According to rSCAN, antimony incorporated on the zirconium sublattice (site 1 of 2) in orthorhombic ordered Hf0.25Zr0.75O2 (#25) (1 in every 6 substituted) has a net spin magnetic moment per cell of 1 Bohr magnetons and a maximum site-projected spin moment of 0.249 Bohr magnetons.

At the PBE+D3(BJ) level, a neutral carbon self-interstitial in 15R-SiC (supercell size: 40 atoms) (remark: doubtful: the moment doesn't fit the electron count, so bands are partly filled on this k-mesh) shows a net spin magnetic moment per cell of 0.972 Bohr magnetons and a maximum site-projected spin moment of 0.233 Bohr magnetons.

At the PBEsol level, zinc incorporated on the arsenic sublattice in tetragonal NiAs2O4 (#135) (1 in every 8 substituted) shows a net spin magnetic moment per cell of 7 Bohr magnetons and a maximum site-projected spin moment of 1.503 Bohr magnetons.

According to PBE, a neutral Ga-on-P antisite (next to 1 Al and 3 Ga) in GaAlP2 (R3m) (28-atom cell) (remark: doubtful: the moment doesn't fit the electron count, so bands are partly filled on this k-mesh) has a net spin magnetic moment per cell of 1.788 Bohr magnetons and a maximum site-projected spin moment of 0.273 Bohr magnetons.

According to AM05, tantalum incorporated on the zirconium sublattice in t-ZrO2 (1 in every 8 substituted) has a net spin magnetic moment per cell of 0.916 Bohr magnetons and a maximum site-projected spin moment of 0.565 Bohr magnetons.

At the PBEsol level, Si substituting for P in chalcopyrite NaPN2 (I-42d) (1 in 8) shows a net spin magnetic moment per cell of 0.993 Bohr magnetons and a maximum site-projected spin moment of 0.084 Bohr magnetons.

At the PBE level, a neutral oxygen vacancy in cubic perovskite SrCrO3 (#221) (supercell size: 40 atoms) shows a net spin magnetic moment per cell of 0.000 Bohr magnetons and a maximum site-projected spin moment of 1.597 Bohr magnetons.

According to PBEsol, a neutral germanium vacancy (site 2 of 2) in monoclinic GeSi2N4 (#6) (supercell size: 28 atoms) has a net spin magnetic moment per cell of 3.999 Bohr magnetons.

According to PBEsol, a neutral Pb vacancy in PbSi2C3 (P63mc) (36-atom cell) (remark: doubtful: the moment doesn't fit the electron count, so bands are partly filled on this k-mesh) has a net spin magnetic moment per cell of 0.880 Bohr magnetons and a maximum site-projected spin moment of 0.201 Bohr magnetons.

At the PBEsol+U level, a neutral magnesium-on-germanium antisite defect (site 2 of 2) in rhombohedral ordered Mg0.5Zn0.5GeO3 (#146) (supercell size: 40 atoms) shows a net spin magnetic moment per cell of 2 Bohr magnetons and a maximum site-projected spin moment of 0.181 Bohr magnetons.

At the AM05+U level, copper incorporated on the hafnium sublattice in tetragonal HfO2 (1 in every 8 substituted) shows a net spin magnetic moment per cell of 3 Bohr magnetons and a maximum site-projected spin moment of 0.854 Bohr magnetons.

At the r²SCAN+D3(BJ) level, a neutral molybdenum vacancy (site 1 of 3) in trigonal ordered W0.25Mo0.75SSe (#156) (supercell size: 36 atoms) (remark: doubtful) shows a net spin magnetic moment per cell of 0.160 Bohr magnetons and a maximum site-projected spin moment of 0.084 Bohr magnetons.

According to AM05, a neutral titanium-on-strontium antisite defect in tetragonal ordered SrHf0.5Ti0.5O3 (#87) (supercell size: 30 atoms) (remark: doubtful: the moment doesn't fit the electron count, so bands are partly filled on this k-mesh) has a net spin magnetic moment per cell of 1.875 Bohr magnetons and a maximum site-projected spin moment of 0.950 Bohr magnetons.

At the HSE06 level, cadmium incorporated on the aluminum sublattice in a sheet of AlS (1 in every 18 substituted) (remark: doubtful) shows a net spin magnetic moment per cell of 1 Bohr magnetons.

At the WC level, tin incorporated on the bismuth sublattice in monoclinic BiVO4 (1 in every 4 substituted) (remark: doubtful: the moment doesn't fit the electron count, so bands are partly filled on this k-mesh) shows a net spin magnetic moment per cell of 0.826 Bohr magnetons and a maximum site-projected spin moment of 0.219 Bohr magnetons.

At the r²SCAN level, a neutral arsenic vacancy (site 2 of 3) in monoclinic ordered Ga0.6Al0.4As (#8) (supercell size: 30 atoms) (remark: doubtful: the moment doesn't fit the electron count, so bands are partly filled on this k-mesh) shows a net spin magnetic moment per cell of 0.555 Bohr magnetons and a maximum site-projected spin moment of 0.050 Bohr magnetons.